First-principles data

RPBE at r2SCAN's lattice run on beta-Si3N4 (space group P63/m), C on Si's site next to a vacancy of N, charge +3, Cs symmetry, local vibrational mode: the 2nd highest of 2 finished: harmonic vibrational frequency = 1232 cm-1
r2SCAN+rVV10 run on α-cristobalite SiO2(101) with a single-silanol density of 4.9 nm⁻², band of the bend of CH bonded to two C and Hf (the 4th highest in wavenumber of 5 such; 2 modes per cell) at the reacting site before the step O-Hf(C5H5)(NMe2)2* → O-HfH(C5H5)(NMe2)* + MeN=CH2 (earlier: HfCp(NMe2)3 binds at O-H and loses NMe2 as HNMe2), 1.6 nm² surface cell (remark: such values missed their lab check in r2SCAN+rVV10) finished: ω_harm (intensity-weighted mean) = 908 cm-1, harmonic freq. (deuterated, H → D) = 731 cm-1
GGA-PBEsol run on dimerized Ge(100)-(2×1) slab with one Ge–OH and one Ge–H bond per dimer (all Ge–OH on the same side of the row), band of the skeletal bend at Mo bonded to Cl and three O (mixed with the skeletal bend at Ge bonded to three Ge and O; the lower in wavenumber of 2 such; one mode per cell) at the reacting site after the step O-H* + MoO2Cl2 → O-MoO2Cl* + HCl, 1.3 nm² surface cell (remark: the product may have lower forms) finished: harmonic frequency = 300 cm-1
GGA-PBEsol run on hydroxylated α-Al2O3(0001), with 15.3 bridging OH per nm², band of the bend of OH bonded to two Al (the highest in wavenumber of 3 such; one mode per cell) at the reacting site before the step O-H* + SiMe2(NMe2)2 → O-SiMe2(NMe2)* + HNMe2, 1.4 nm² cell (remark: such values missed their lab check in r2SCAN+rVV10) finished: harmonic frequency = 913 cm-1
r2SCAN+rVV10 run on clean Si(111)-2×2 with adatoms, band of the Si-B stretch of BH2 bonded to Si (mixed with the motion of the slab's own bonds; one mode per cell) at the reacting site after the step BH3(g) → BH2* + H* (at an adatom and the nearest rest atom (bare Si and bare Si)), 1.5 nm² surface cell (remark: the product may have lower forms) finished: harmonic frequency = 655 cm-1, harmonic freq. (deuterated, H → D) = 612 cm-1
rev-vdW-DF2 run on hydroxylated monoclinic HfO2(-111), with 2.3 terminal OH and 2.3 bridging OH per nm², band of the bend of OH bonded to Hf (one mode per cell) at the reacting site before the step O-H* + WF6 → O-WF5* + HF, 1.3 nm² cell (remark: such values missed their lab check in r2SCAN+rVV10) finished: harmonic frequency = 682 cm-1
HSE06 at r2SCAN's lattice run on 4H-silicon carbide (space group P63mc), complex formed by a B dopant on a Si site and a vacancy on the C sublattice, 4H polytype, charge -1, C1 symmetry, local vibrational mode: the highest of 2, mostly of atoms other than the defect's B, in a phonon gap (remark: its lab check passed, but had no case like this) finished: harmonic vibrational frequency = 712 cm-1
r²SCAN run on zinc blende Si0.5Ge0.5, complex formed by a H interstitial and an O interstitial, an ordered alloy, charge -1, Cs symmetry, local vibrational mode: the highest of 8, mainly a stretch of Si-H (remark: rough, as the stretch pulls hard on its neighbours) finished: harmonic vibrational frequency = 1513 cm-1, ω_harm (64-site cell, 1 k-point) = 1507 cm-1, wavenumber ν̃ in the harmonic approximation for ²H on the defect's H site = 1083 cm-1
HSE06 at r2SCAN's lattice run on gallium nitride, complex formed by a Ca dopant on a Ga site and a H interstitial, charge 0, Cs symmetry, local vibrational mode: the highest of 4, mainly a stretch of N-H finished: harmonic vibrational frequency = 3447 cm-1
r2SCAN+rVV10 run on (10-10) face of AlN whose topmost Al atoms each carry one NH2 and whose topmost N atoms each carry one H, band of the rock of CH2 bonded to C and N (mixed with the rock of CH3 bonded to C; rock of CH3 bonded to N; the higher in wavenumber of 2 such; one mode per cell) at the reacting site after the step N-H* + Hf(NEtMe)4 → N-Hf(NEtMe)3* + HNEtMe, 0.9 nm² surface cell (remark: noisy force constants; the product may have lower forms) finished: harmonic frequency = 1159 cm-1
HSE06 at r2SCAN's lattice run on C (space group Fd-3m), As on C's site next to interstitial C, charge 0, Cs symmetry, local vibrational mode: the 3rd highest of 4 found about its light atoms (remark: the defect's name may not fit its relaxed structure; the defect has a further local mode, which wasn't calculated) finished: harmonic vibrational frequency = 1487 cm-1